Computed values

elpasolite Cs2LiYCl6 (Fm-3m), +2% uniaxial strain along [110] by DFT (LDA) (remark: doubtful) → hole effective mass (harmonic mean over directions) 1.544 m₀
NbMoSi₄ (Cmme, #67) by LDA (VWN) → calculated electronic band gap 0.00 eV
InGaAl₂O₆ (Cm, #8) by DFT (PBEsol) → V/N 10.8 Å³/atom
TaNb₃C₂N₂ (Cm, #8) by PET-OMat-S (machine-learned potential) → lowest optical phonon frequency at Γ (imaginary shown as negative) 126.8 cm⁻¹
AlInSb₂ (P4̄m2, #115), ε_[001] = -0.75%, uniaxial by DFT (LDA) → average Poisson strain 0.259 %
MgCd₂Te₃ (P3m1, #156) by DFT (PBE) → V/N 35.7 Å³/atom
WTiSSe₃ (P3m1, #156) by WC → electronic density of states near the Fermi level (within about 0.2 eV) 0.249 states/eV per atom
2H-WSSe (P6₃mc, #186), +1% biaxial strain parallel to (0001) by PBE+D3(BJ) → electron effective mass m* 0.51 m₀
CuPt-ordered Ga₂PAs (R3m, #160), keeping the Al₂PAs lattice by GFN1-xTB (tight binding) → lowest optical phonon frequency at Γ (imaginary shown as negative) 50.10 cm⁻¹
LaAgO₃ (Pm3̄m, #221) by DFT (r2SCAN) → total-energy difference E − E_R3̄c 169.5 meV/atom
Ti₂ZrS₃Se₃ (P3m1, #156), ε_[11̄00] = +4.5%, uniaxial by rev-vdW-DF2 → calculated electronic band gap 0.00 eV
Tl2Ga2P2SbAs (Pmm2) by SevenNet-0 (machine-learned potential) (remark: doubtful: it relaxed to a cell whose proportions differ from the given one's by over 8%) → G_VRH 13.31 GPa, Hill Young's modulus EH 36.49 GPa
SnGeC₃ (Cm, #8) by DFT (PBEsol) → average distance from the C site to its 4 nearest neighbors 1.902 Å
Ti3V3GeSi2 (P-6) by SevenNet-0 (machine-learned potential) → bulk modulus 161 GPa
Ga3AlO6 (Cm), +3% biaxial strain in the (001) plane, other dimensions held by DFT (PBE) (remark: doubtful) → hole effective mass (harmonic mean over directions) 0.895 m₀
GaAl₄P₅ (I4̄m2, #119), +1% biaxial strain parallel to (001) by DFT (PBE) → V/N 21.1 Å³/atom